First-principles data

Compound; Case; Functional; Remark; Segregation energy from a substitutional site in bulk HfO2 (negative if bound) [eV]
La on a Hf site at the (100) twin boundary of monoclinic HfO2; substitutional on Hf, 3.9 Å off the boundary plane, supercell charge -1, area per solute 1.10 nm²; DFT (r2SCAN); "not checked against measurements; no finite-size charge correction"; 0.00